amorphous In-Ga-Zn oxide (In:Ga:Zn = 2:1:1), Ga atom (bonded to 4 O; 3.32 Å from the defect) at an O vacancy (charge 0; the missing O was bonded to 3 In and 1 Zn; nearest metals In at 1.8 Å, In at 2.0 Å, Zn at 2.1 Å, In at 2.6 Å and Ga at 3.3 Å)
functional: HSE06 on r2SCAN geometries
remark: such values missed their lab check; a learned potential made the glass; the sign means little, as η is near 1
quadrupole coupling C_Q of ⁷¹Ga: 10.6 MHz

InGaZnO4 (amorphous, low density, 5.53 g/cm³), Ga atom (bonded to 4 O; 3.93 Å from the defect) at interstitial H (charge +1; as a hydroxyl; nearest metals Zn at 2.4 Å, Ga at 2.6 Å, Ga at 2.6 Å, In at 3.1 Å and Zn at 3.2 Å)
functional: LAK on r2SCAN geometries
remark: such values missed their lab check; a learned potential made the glass
quadrupole coupling C_Q of ⁷¹Ga: -16.0 MHz

amorphous In-Ga oxide (In:Ga = 1:5), Ga atom (bonded to 4 O; 3.58 Å from the defect) at an O vacancy holding one H (charge -1; as H on metal; the missing O was bonded to 3 Ga; nearest metals Ga at 2.1 Å, Ga at 2.2 Å, Ga at 2.3 Å, Ga at 3.1 Å and Ga at 3.7 Å)
functional: LAK on r2SCAN geometries
remark: such values missed their lab check; a learned potential made the glass; metals trap two of the electrons, and in HSE06 such forms are almost never as stable as charge +1; includes a lasting rearrangement of the glass
quadrupole coupling C_Q of ⁷¹Ga: -21.9 MHz

amorphous Ga2O3, Ga atom (bonded to 4 O; to 5 O without the defect; 3.84 Å from the defect) at an O vacancy (charge +2; the missing O was bonded to 3 Ga; nearest metals Ga at 2.2 Å, Ga at 2.3 Å, Ga at 2.7 Å, Ga at 3.3 Å and Ga at 3.8 Å)
functional: r²SCAN
remark: such values missed their lab check; a learned potential made the glass; the sign means little, as η is near 1
quadrupole coupling C_Q of ⁷¹Ga: 14.5 MHz
field-gradient asymmetry η: 0.99

a-InGaZnO (In:Ga:Zn = 3:1:1), Ga atom (bonded to 5 O at 1.88 to 2.01 Å), non-defective cell, melt-quench realization 2
functional: HSE06 on r2SCAN geometries
remark: such values missed their lab check; a learned potential made the glass
quadrupole coupling C_Q of ⁷¹Ga: 7.3 MHz

a-InGaZnO (In:Ga:Zn = 4:2:3), Ga atom (bonded to 4 O; 3.26 Å from the defect) at interstitial H (charge -1; as a hydroxyl; nearest metals Zn at 2.4 Å, Ga at 2.5 Å, Zn at 3.0 Å, In at 3.2 Å and Ga at 3.3 Å)
functional: HSE06 on r2SCAN geometries
remark: such values missed their lab check; a learned potential made the glass; it may ionize in a larger cell; metals trap two of the electrons, and in HSE06 such forms are almost never as stable as charge +1; includes a lasting rearrangement of the glass
quadrupole coupling C_Q of ⁷¹Ga: 18.5 MHz

a-InGaZnO (In:Ga:Zn = 1:3:2), Ga atom (bonded to 4 O; 2.93 Å from the defect) at interstitial H (charge -1; as H on metal; nearest metals Ga at 1.6 Å, Zn at 2.0 Å, Ga at 2.6 Å, Ga at 2.9 Å and Ga at 3.0 Å)
functional: r²SCAN
remark: such values missed their lab check; a learned potential made the glass; usually not the lowest form at this charge
quadrupole coupling C_Q of ⁷¹Ga: 17.7 MHz
field-gradient asymmetry η: 0.45

a-InGaZnO (In:Ga:Zn = 1:1:2), Ga atom (bonded to 3 O and 1 H; to 4 O without the defect; 1.76 Å from the defect) at an O vacancy holding one H (charge +1; as H on metal; the missing O was bonded to 2 Ga and 1 Zn; nearest metals Ga at 1.8 Å, Ga at 2.1 Å, Ga at 3.2 Å, Zn at 3.4 Å and Zn at 3.4 Å)
functional: HSE06 on r2SCAN geometries
remark: such values missed their lab check; a learned potential made the glass; includes a lasting rearrangement of the glass
quadrupole coupling C_Q of ⁷¹Ga: 25.9 MHz

a-InGaZnO (In:Ga:Zn = 3:1:2), Ga atom (bonded to 4 O; 3.37 Å from the defect) at interstitial H (charge +1; as a hydroxyl; nearest metals Zn at 2.4 Å, In at 2.7 Å, In at 2.7 Å, In at 2.7 Å and Ga at 3.4 Å)
functional: HSE06 on r2SCAN geometries
remark: such values missed their lab check; a learned potential made the glass
quadrupole coupling C_Q of ⁷¹Ga: -13.4 MHz

amorphous Ga-Zn mixed oxide with a molar Ga-to-Zn ratio of 2:1, Ga atom (bonded to 5 O; 3.55 Å from the defect) at interstitial H (charge -1; as a hydroxyl; nearest metals Zn at 2.4 Å, Zn at 2.5 Å, Zn at 2.6 Å, Zn at 2.8 Å and Ga at 2.8 Å)
functional: r²SCAN
remark: such values missed their lab check; a learned potential made the glass; metals trap two of the electrons, and in HSE06 such forms are almost never as stable as charge +1; includes a lasting rearrangement of the glass
quadrupole coupling C_Q of ⁷¹Ga: -16.7 MHz
field-gradient asymmetry η: 0.74

amorphous In-Ga mixed oxide with a molar In-to-Ga ratio of 1:1, Ga atom (neighbours O at 1.84, 1.84 and 1.89 Å; H at 1.66 Å; nearest metal Ga at 3.12 Å; 1.66 Å from the defect) at an O vacancy holding one H (charge -1; as H on metal; the missing O was bonded to 1 In and 2 Ga; nearest metals Ga at 1.9 Å, Ga at 2.1 Å, In at 2.2 Å, In at 3.5 Å and Ga at 3.7 Å)
functional: LAK on r2SCAN geometries
remark: such values missed their lab check; a learned potential made the glass; metals trap two of the electrons, and in HSE06 such forms are almost never as stable as charge +1
quadrupole coupling C_Q of ⁷¹Ga: -13.7 MHz
field-gradient asymmetry η: 0.49

amorphous Ga-Zn oxide (Ga:Zn = 5:1), Ga atom (bonded to 5 O; 3.91 Å from the defect) at an O vacancy (charge +2; the missing O was bonded to 1 Ga and 2 Zn; nearest metals Ga at 2.3 Å, Zn at 2.9 Å, Ga at 2.9 Å, Zn at 2.9 Å and Ga at 3.3 Å)
functional: LAK on r2SCAN geometries
remark: such values missed their lab check; a learned potential made the glass
quadrupole coupling C_Q of ⁷¹Ga: 16.9 MHz